SevenNet-0 (machine-learned potential) gives tetragonal Na2CdPbO4 [I-42m] a bulk modulus of 51 GPa. DFT-PBEsol gives cubic MgPtCu4 [F-43m] a bulk modulus of 153 GPa. DFT-PBEsol predicts that BaLa2ZnSe5 [I4/mcm] has a bulk modulus of 54 GPa. DFT-HSE06 predicts that cubic NbCoSi [F-43m] has a bulk modulus of 217 GPa. DFT-PBEsol gives Ta2NbCo6Cu3 [Immm] a bulk modulus of 240 GPa. DFT-HSE06 predicts that rhombohedral MoW2B6 [R-3m] has a bulk modulus of 332 GPa. BEEF-vdW gives rhombohedral BeCd3Te3Se [R3m] a bulk modulus of 39 GPa. MACE-MPA-0 (machine-learned potential) gives hexagonal Nb4AlSiC2 [P-6m2] a bulk modulus of 174 GPa. DFT-PBEsol predicts that In3Si2Bi2 [C2/m] has a bulk modulus of 40 GPa. DFT-r2SCAN gives orthorhombic IrAsTe [Pmn2_1] a bulk modulus of 145 GPa. PET-OMat-S+D3(BJ) (machine-learned potential) predicts that monoclinic Zn3CdSSe2Te [Pm] has a bulk modulus of 55 GPa. DFT-PBEsol predicts that monoclinic Cu2Ge4SbAs5 [Cm] has a bulk modulus of 68 GPa. DFT (LDA) predicts that CaBi2ZrO6 [R3] has a bulk modulus of 106 GPa. DFT-PBEsol predicts that tetragonal Li2BeGeSe4 [I-4] has a bulk modulus of 41 GPa. PET-MAD-S 1.6 (machine-learned potential) gives monoclinic Al5P2Sb3 [C2] a bulk modulus of 61 GPa. DFT-PBEsol gives ZrTi2NbN4 [P4/mmm] a bulk modulus of 292 GPa. Stillinger-Weber (force field) gives orthorhombic HgZnSTe [I2_12_12_1] a bulk modulus of 65 GPa. rVV10 predicts that trigonal TiPtSSe3 [P3m1] has a bulk modulus of 43 GPa. PET-OMAD-S (machine-learned potential) predicts that rhombohedral Rb2LuGaBr6 [R-3] (remark: doubtful: the cell is unstable against strain in DFT) has a bulk modulus of 18 GPa. DFT-PBEsol gives orthorhombic BaInGa2Ge [Imm2] a bulk modulus of 51 GPa. MACE-MPA-0 (machine-learned potential) predicts that hexagonal Mg6PdIn2 [P-62m] has a bulk modulus of 40 GPa. SevenNet-l3i5 (machine-learned potential) predicts that tetragonal BaCdTe2 [I-4m2] has a bulk modulus of 30 GPa. DFT-PBEsol gives delafossite AgAlO2 [R-3m] a bulk modulus of 171 GPa. PET-OMAD-S+D3(BJ) (machine-learned potential) predicts that monoclinic BaCa3MgTe5 [Cm] has a bulk modulus of 42 GPa. DFT-PBEsol gives tetragonal V2MoIr [P4/mmm] a bulk modulus of 271 GPa. DFT-PBEsol gives tetragonal MgGa2SnAs4 [I-42m] a bulk modulus of 59 GPa. SevenNet-0 (machine-learned potential) predicts that tetragonal Sc2Ag3 [I4/mmm] has a bulk modulus of 82 GPa. DFT-PBEsol predicts that Ba4TeSeH4 [Cmmm] has a bulk modulus of 35 GPa. r2SCAN+D3(BJ) predicts that triclinic VNIF3 [P-1] has a bulk modulus of 16 GPa. N12 gives tetragonal SrMg2H6 [P4/mmm] a bulk modulus of 44 GPa. PET-OMat-S (machine-learned potential) predicts that CaAlNi4 [F-43m] has a bulk modulus of 122 GPa. PET-OMat-S+D3(BJ) (machine-learned potential) gives monoclinic Sr4AsSe2I [P2/m] a bulk modulus of 38 GPa.